Simulation summary

## SCl<sub>2</sub> (P2<sub>1</sub>, no. 4)
r2SCAN+rVV10 results
net spin moment: 0.00 Bohr magnetons per atom

## Rb<sub>2</sub>CrGeCl<sub>6</sub> (I4/mmm, no. 139)
r2SCAN+U+rVV10 results
remark: the magnetic order is undecided
net spin moment: 0.00 Bohr magnetons per atom

## NaAgO (I4/mmm, no. 139)
PBE results
net spin moment: 0.00 Bohr magnetons per atom

## MgBeH<sub>4</sub> (C222<sub>1</sub>, no. 20)
HSE06 results
net spin moment: 0.00 Bohr magnetons per atom

## ZrBe2 (Fd-3m)
PBE results
net spin moment: 0.00 Bohr magnetons per atom

## K<sub>5</sub>Na<sub>3</sub>O<sub>4</sub> (Amm2, no. 38)
HSE06 results
net spin moment: 0.00 Bohr magnetons per atom

## K4Ca4Mo2S9 (P-1)
r2SCAN results
net spin moment: 0.00 Bohr magnetons per atom

## CsAgZrTe<sub>3</sub> (Cmcm, no. 63)
PBE results
net spin moment: 0.00 Bohr magnetons per atom

## SrAlSbTe4 (Imma)
r2SCAN results
net spin moment: 0.00 Bohr magnetons per atom

## Pb2Mg5Se7 (C2/m)
r2SCAN+rVV10 results
net spin moment: 0.00 Bohr magnetons per atom

## NaCrON (Pna2<sub>1</sub>, no. 33)
r2SCAN results
net spin moment: 0.50 Bohr magnetons per atom

## Ti4Fe5Sb4 (P-43m)
PBE results
net spin moment: 0.09 Bohr magnetons per atom

## KTlFe2O4 (R-3)
r2SCAN+U results
net spin moment: 0.00 Bohr magnetons per atom

## NaZnSb (P6<sub>3</sub>/mmc, no. 194)
r2SCAN+rVV10 results
net spin moment: 0.00 Bohr magnetons per atom

## Ca<sub>4</sub>LaSb<sub>4</sub> (P6<sub>3</sub>22, no. 182)
r2SCAN+rVV10 results
net spin moment: 0.00 Bohr magnetons per atom

## Ba3NbVO8 (R3m)
r2SCAN results
net spin moment: 0.00 Bohr magnetons per atom